First-principles data

formula & system & functional & remark & area share of the (111) faces [%] & area share of the (100) faces [%] & area share of the (010) faces [%] & area share of the (001) faces [%] & area share of the (110) faces [%] & area share of the (011) faces [%] \\
\hline
Wulff shape of polar orthorhombic (Pca21) HfO2 & polar axis c, with water at a chemical potential of -1.5 eV from a free molecule's energy at 0 K, built from the faces (001), (010), (011), (100), (101), (110), (111) & r2SCAN+rVV10 & not checked against measurements & 42 & 11 & 7 & 9 & 17 & 6 \\